DFT results

According to rev-vdW-DF2, the reaction TiI* → Ti* + I* on N/Ti-terminated TiN(100) has a Ti-I distance in the transition state (breaking bond) of 4.74 Å, a magnitude of the transition state's imaginary frequency (rigid slab) of 9 cm-1, a net Bader charge on the adsorbate in the transition state of 0.21 e and a zero-point correction to the forward barrier of 0.00 eV.
At the r2SCAN meta-GGA level, the Ir vacancy on Si-terminated MnP-type IrSi(011) (ideal cut, lowest-energy termination) (remark: this method missed its lab check on pure metals' adatoms; the perfect crystal would probably distort at 0 K; a lower path may exist; the crystal distorts easily, so it may depend on the cell; may not be converged with the cell's size) shows an activation energy of diffusion, formation plus migration (along [100], stoichiometric crystal at 300 °C) of 3.73 eV and an activation energy of diffusion, formation plus migration (across [100], stoichiometric crystal at 300 °C) of 4.37 eV.
At the r2SCAN+rVV10 level, the etch step *Hf + *OH + HF(g) + H2O(g) → *Hf-F + H2O(g) + H2O(g) (HF turning OH into H2O, with H2O as the proton's relay) on hydroxylated m-HfO2(-111) with 2.3 terminal and 2.3 bridging OH plus 2.3 H2O per nm² (1.31 nm² cell) shows a length of the new Hf-F bond in the product of 2.01 Å.
At the r2SCAN-D4//ωB97X-D3(BJ) level, WH2Cl3⁻ formation by electron attachment to gas-phase WH2Cl4 with loss of a neutral chlorine atom (remark: not checked against measurements) shows a thermochemical threshold energy at 0 K of 0.76 eV.
According to r2SCAN meta-GGA, a Co_Pb center in tetragonal PbTiO3 (P4mm, No. 99) has a distance from the Co atom to its nearest neighbour, O (charge +1) of 1.82 Å and a displacement of the Co atom from the lattice site (charge +1) of 1.32 Å.
At the LAK + Landauer transport level, the C interstitial at the (110) twin boundary of MnP-type NiSi (1.47 solute atoms per nm²) (remark: the same calculation in r2SCAN missed its lab check on pure metals' clean boundaries) shows a specific resistance added to the clean boundary's of 0.46 fΩ m², a specific resistance of 1.64 fΩ m², a mean electron reflection probability of 49.6 % and a Landauer conductance per area of 0.3019 ×10¹⁵ S/m².
At the r2SCAN meta-GGA level, SiGe (F-43m) with Bi on 3.7% of the Si sites (8.7×10²⁰ cm⁻³) (ordered alloy, periodic array of neutral dopants, at the undoped r2SCAN lattice, no spin-orbit coupling) (remark: not checked against measurements) shows an energy of the conduction valley at L relative to the band edge (undoped host) of 0.421 eV and a change on doping in the energy of the conduction valley at L relative to the band edge of -0.017 eV.
At the ωB97M-V/C-PCM//B3LYP-D4 with no outer waters level, the formation of [Ru(C3H4N2)(OH)(H2O)4]⁺ from [Ru(H2O)6]²⁺ and C3H3N2⁻ with release of H2O in aqueous solution (ligand, in any protonation state: pyrazole) (remark: the same calculation in ωB97M-V/SMD missed its lab check) shows a log10 of the binding constant at 25 °C of 20.4.
At the ωB97X-D3(BJ) level, the transition state of the gas-phase abstraction NbCl5 + CH3 → NbCl4 + CH3Cl (doublet path) shows a Nb-Cl distance (breaking bond) of 2.32 Å, a Nb-Cl Mayer bond order (breaking bond) of 1.03, a C-Cl distance (forming bond) of 2.48 Å and a C-Cl Mayer bond order (forming bond) of 0.22.
At the r2SCAN + Boltzmann transport level, H adatom on fcc Ir(100), one per surface cell (118 Å² surface cell) (remark: this method missed its lab check) shows a diffuseness 1 - p of electron scattering (share of drift momentum lost, 0 if specular) of 0.320, an added resistivity times thickness per surface of a thick film of 2.37 μΩ cm nm, a diffuse-scattering cross-section per defect of 6.3 Å² and a rise in resistivity times thickness over the clean surface's, scaled to one defect per nm² of 0.47 μΩ cm nm.
At the PBEsol + non-self-consistent spin-orbit coupling on rescaled r2SCAN geometries level, a free-standing 0.71 nm thick (0001) film of WC (P-6m2, No. 187) (5 atomic layers, both faces W-terminated, 300 K, current along [11-20]) (remark: not checked against measurements) shows a ballistic conductance per width of 6.11 G₀/nm, a ballistic conductance per cross-sectional area of 0.670 ×10¹⁵ S/m², a ratio to the bulk's ballistic conductance per area of 2.24 and a ratio to the bulk's conductivity (at the same constant relaxation time) of 2.12.
According to r2SCAN+rVV10, initially unpassivated ruthenium (0001) surface with hydrogen adsorbed to an areal density of 11.9 atoms/nm² (0.76 nm² cell) (remark: from a provisional projection) has a mean H-Ru ICOHP (added H bonded to 3 Ru, in an fcc hollow) of -1.60 eV and a mean H-Ru bond order ICOBI (added H bonded to 3 Ru, in an fcc hollow) of 0.23.
According to ωB97M-V//ωB97X-D3(BJ), the gas-phase dissociation ClNO2⁺ (in loosely held pieces) → NO2 + Cl⁺ (remark: not checked against measurements) has a dissociation energy at 0 K of 3.57 eV.
According to r2SCAN+rVV10, the reaction Ta(NMe2)5 → Ta(NMe2)4* + NMe2* (Ta(NMe2)5 = pentakis(dimethylamido)tantalum) at a full inhibitor layer of butanethiol (bound by BuSH → C4H9S* + ½ H2; 6.1 per nm²), less one molecule per cell, on bare Cu(111) (1.48 nm² cell) (remark: a surface atom is drawn up, over an unknown barrier; an unconfirmed saddle) has a Bader charge of the reacting Cu atom at the transition state of 0.51 e, a Bader charge of the reacting Ta atom at the transition state of 2.30 e and a Bader charge of the reacting N atom at the transition state of -1.14 e.
At the HSE06 hybrid DFT level, interstitial H at the interfaces of SiO2 with both polar surfaces of 4H-SiC (0.3 Å into the amorphous SiO2 from interface 2, the C face, (000-1), of 4H-SiC against SiO2, bonded to 1 C + 1 Si at charge +1, bonded to 1 Si at charge -1, Fermi level at the VBM of 4H-SiC, against H2 molecules) (remark: one site in one model; not converged with the cell's size; its depth differs with its charge; not checked against measurements) shows a formation energy (charge -1) of 3.95 eV.
At the optB88-vdW//rev-vdW-DF2 level, Al(CH3CH(CH2)CH3)F2 adspecies on the (110) surface of Al/Ir-terminated IrAl (remark: the same calculation in rev-vdW-DF2 missed its lab check) shows an adsorption energy (negative if bound) of -2.35 eV and a formation energy (against Al(s), CH4(g), HF(g) and H2(g)) of -2.77 eV.
According to ωB97M(2)//PBE0-D3(BJ), the gas-phase reaction Ga(nPr)Cl2 → GaCl2 + nPr (remark: not checked against measurements) has a bond dissociation enthalpy at 298 K of 309.4 kJ/mol.
According to DFT (PBEsol), hexagonal close-packed Mg (r2SCAN structure) has a mean Fermi velocity of 11.5 ×10⁵ m/s.
At the RPBE on r2SCAN geometries level, As on W's site at the top of the slip by 1/2[1-11] on (110) in W (Im-3m) (remark: not checked against measurements) shows a segregation energy (on the site nearest the fault plane, negative if bound) of -1.119 eV.
At the HSE06-D3//r2SCAN+rVV10 level, HexSH adsorbed on β-Si3N4(0001) with 6.0 NH2 and 6.0 NH per nm² (coverage 0.67 per nm², intact) (remark: not checked against measurements) shows an adsorption energy (negative if bound) of -0.69 eV.
According to harmonic transition-state theory on RPBE//rev-vdW-DF2, CH2NCH* dissociation into CH2N* and CH* on the Al-terminated θ-CuAl2(001) surface has a log10 of the forward rate constant in s⁻¹ (200 °C) of -2.4, a log10 of the forward rate constant in s⁻¹ (300 °C) of 0.3, a log10 of the forward rate constant in s⁻¹ (400 °C) of 2.2 and a log10 of the backward rate constant in s⁻¹ (300 °C, per site at unit coverages) of -6.5.
According to ωB97X-D3(BJ), the reactant complex of the gas-phase abstraction Ru(PhEt)(chd) + CH3 → Ru(cyclo[C(CHCH3)CHCHCHCHCH])(chd) + CH4 (doublet; PhEt: ethylbenzene, chd: 1,3-cyclohexadiene) has an entropy at 298 K and 1 bar relative to the separated reactants of -108.3 J/(mol K), a total Hirshfeld charge on the first reactant's atoms of -0.01 e and a net spin population on the first reactant's atoms of 0.03.
At the HSE06-D3(BJ)//r2SCAN+rVV10 level, the reaction Si3H8(g) → Si2H5* + SiH3* (dissociative adsorption; Si2H5 goes to the Si atom and SiH3 to the Ge atom) at neighbouring atoms of two dimers in one row (bare Si and bare Ge) on 2×1-reconstructed Si(001), otherwise H-terminated (2.36 nm² cell) (remark: r2SCAN+rVV10 missed its lab check on barriers; a lower path may exist) shows an activation barrier (from the adsorbed state) of 0.37 eV, a transition-state energy (relative to the separated reactants) of -0.52 eV, a reverse barrier of 2.31 eV and an overall barrier (largest rise from any state to a later one) of 0.37 eV.
At the ωB97M-V//ωB97X-D3(BJ) level, electron ionization of gaseous TiF(NH3) with neutral loss of TiF to leave NH3⁺ and 2 free electrons (remark: not checked against measurements; a ground state's spin is unsure) shows a thermochemical threshold energy at 0 K of 10.98 eV.
At the PBEsol + Landauer transport level, hydrogen at the (001) twist boundary (Σ5) of fcc rhodium (interstitial, 1.38 solute atoms per nm²) (remark: the same calculation in r2SCAN missed its lab check on pure metals' clean boundaries; may not be converged) shows a specific resistance added to the clean boundary's of 0.009 fΩ m², a specific resistance of 0.430 fΩ m², a mean electron reflection probability of 50.4 % and a Landauer conductance per area of 1.172 ×10¹⁵ S/m².
According to r2SCAN+rVV10 on rescaled rev-vdW-DF2 geometries, B in place of one Ta atom 1.2 Å below the Si-terminated TaSi2(10-12) surface (B relaxes off the site) (remark: the same calculation in rev-vdW-DF2 missed its lab check on pure metals; metastable, as the impurity lies over 1 eV lower away from the site; reference state: metastable, as the impurity lies lower away from the site) has a segregation energy (from the like site 4.2 Å deep, negative if this site is favored) of -1.41 eV.
At the rev-vdW-DF2 level, the reaction Mo(NH)F3* → Mo(HF)NF2* on Mo/N-terminated β-Mo2N(001) (remark: this method puts whole depositions too far uphill) shows a reaction energy (each species adsorbed separately) of 1.82 eV.
At the LAK level, Sc3As2 (Pnma) (r2SCAN structure, axes b < a < c) shows a mean Fermi velocity of 2.28 ×10⁵ m/s.
At the r2SCAN meta-GGA level, an O atom (bonded to 2 In and 1 Zn; 3.98 Å from the defect) at an O vacancy holding one H (charge -1; as H on metal; the missing O was bonded to 3 In and 1 Zn; nearest metals In at 2.1 Å, Zn at 2.3 Å, In at 2.5 Å, In at 2.8 Å and Ga at 3.0 Å) in amorphous InGaZnO4 (a-InGaZnO4) (remark: not checked against measurements; a learned potential made the glass; it may ionize in a larger cell; metals trap two of the electrons, and in HSE06 such forms are almost never as stable as charge +1; includes a lasting rearrangement of the glass; without the cell's charged background, about 0.2 eV higher per unit of positive charge; with the core hole its sign may differ) shows an initial-state O 1s binding-energy shift (relative to its element's mean in the defect-free film) of -0.35 eV and an initial-state O 1s binding-energy shift (relative to the same atom without the defect) of 0.17 eV.
According to RPBE on r2SCAN+rVV10 geometries, one Ta atom on free-standing pristine monolayer 1T-HfSe2 (remark: the same calculation in r2SCAN+rVV10 missed its lab check; may not be converged) has a binding energy (at its deepest site, against the free atom, positive if bound) of 4.39 eV and an energy relative to the free atom (at the transition state for passing through) of -3.09 eV.
According to ωB97M-V//ωB97X-D3(BJ), the gas-phase dissociation ScMe3⁺ → ScMe2⁺ + CH3 (remark: not checked against measurements) has a dissociation energy at 0 K of 0.77 eV.
At the r2SCAN meta-GGA level, a Ga_Hf center in HfZrO4 (Pc, No. 7) (net spin 2 μB at charge +1 and 1 μB at charge 0, in a metastable form at charge +1) (remark: the same atoms are lower as another defect; one charge would lose its carrier to a band; the host also self-traps holes; from an extrapolated curve; such barriers missed their lab check, and real ones can be far lower) shows a classical capture barrier from the configuration-coordinate curves (hole capture at charge 0) of 0.20 eV and a Marcus capture barrier (hole capture at charge 0) of 0.22 eV.